* MnCuSrGe2 in I-4m2, tetragonal: PBEsol+DMFT calculated band gap E_g 0.00 eV